DFT results

According to HSE, a (001) film of Ca4Sn2N (about 7 Å thick (on the ordered crystal's own axes), with Sr for the outermost Ca) has a calculated band gap of 0.00 eV.
According to SevenNet-0+D3(BJ) (machine-learned potential), In7GaSe5S3 (space group Pm, #6) (remark: without LO-TO splitting) has a top optical phonon of 272 cm-1.
At the HISS level, a (100)-oriented surface of AgHg2AlS4 (space group I-42m, #121) (11.5 Å film) shows an ionization energy of 7.45 eV.
At the r²SCAN level, ZrAuCu2Ni2 (space group Imm2, #44) shows an energy of mixing from ZrAuCu4 and ZrAuNi4 in the F-43m structure of 6.298 meV/atom.